Compound, Space group, Case, Method, Result
Ag2LiScCl6, Fm-3m, at 3 GPa, DFT (PBE), volume 22 A^3/atom
D022 VAl3, I4/mmm, -, MACE-MPA-0 (machine-learned potential), volume 14 A^3/atom
SnGeSi2O8, "Imm2, #44", external pressure of 15 GPa, rigid-ion Morse (force field), volume 9 A^3/atom
PtSe2, -, "sheet, -0.5% uniaxial strain in its plane, at right angles to a shortest lattice vector", GFN1-xTB (tight binding), lowest zone-center optical phonon frequency (negative if imaginary) 145.1 cm^-1